* amorphous In-Ga-Zn-O (In:Ga:Zn = 1:3:6), O atom (of those within 4 Å) whose 1s level changes most at an O vacancy (charge 0): LAK with a full core hole on r2SCAN geometries (remark: such values missed their lab check; a learned potential made the glass; some sites may ionize in a larger cell; some sites include a lasting rearrangement of the glass) ΔE_onset at the O K absorption edge (same atom, with defect minus without), mean over 33 sites -0.28 eV, shift of the O K-edge absorption threshold with respect to the same atom in the absence of the defect, minimum across 33 sites -0.90 eV, maximum signed shift among 33 sites of the O K-edge NEXAFS onset from that of the same atom in the defect-free cell 0.39 eV, O K-edge onset shift std. dev. (1σ, 33 sites) 0.28 eV, average defect-induced shift in the oxygen K-edge absorption onset over the 3 sites with 1 Ga and 2 Zn bonded neighbours, each referenced to the same atom without the defect -0.27 eV
* Cl_O defect in a-In-Ga-Zn-O with a cation ratio of In:Ga:Zn = 2:1:1, averaged across sites: r2SCAN (remark: a learned potential made the glass; not checked against measurements; a lower hop is often missed; one hop doesn't show how mobile it is) smallest single-hop migration energy barrier for Cl at charge +1 1.76 eV